{"compound": "molybdenum", "space_group": "Im-3m", "system": "Ar trapped at a vacancy", "method": "r²SCAN", "remark": "not checked against measurements", "log10 of the vacancy concentration per host atom required to trap 50% of the Ar at 100 °C": -101.6, "log10 of the vacancy concentration per host atom required to trap 50% of the Ar at 400 °C": -56.5, "log10 of the vacancy concentration per host atom required to trap 50% of the Ar at 800 °C": -35.7}
{"compound": "TiN", "space_group": "Fm-3m", "system": "Ar trapped at a vacancy of N", "method": "RPBE on rescaled r²SCAN geometries", "remark": "not checked against measurements; the small cell strains the interstitial, raising its energy", "log10 of the vacancy concentration per host atom required to trap 50% of the Ar at 100 °C": -78.4, "log10 of the vacancy concentration per host atom required to trap 50% of the Ar at 400 °C": -43.0, "log10 of the vacancy concentration per host atom required to trap 50% of the Ar at 800 °C": -26.6}